Simulation summary

r2SCAN+rVV10 gives a C atom (in a molecule with no bond to the surface; bonded to N and 2 C; C-N 1.37 Å, C-C 1.40 to 1.41 Å) of intact adsorbed benzotriazole on a-SiO2 functionalized with OH at 4.1 groups/nm² (0.69 nm⁻² coverage) (remark: one small patch, and a learned potential made the glass; the surface is metastable, as it has a lower form) a height relative to the topmost heavy atom of the surface before adsorption of -0.2 Å. r2SCAN+rVV10 gives a C atom (in C10H24MoN3; bonded to N and 3 C; C-N 1.49 Å, C-C 1.53 to 1.54 Å) of the adsorbed product of the step O-H* + Mo(NtBu)2(NMe2)2 → O-Mo(NtBu)2(NMe2)* + HNMe2 on hydroxylated m-HfO2(-111) with terminal and bridging OH coverages of 2.3 and 2.3 nm⁻² (0.76 nm⁻² coverage) (remark: the product may have lower forms) a height relative to the topmost heavy atom of the surface before adsorption of 1.8 Å.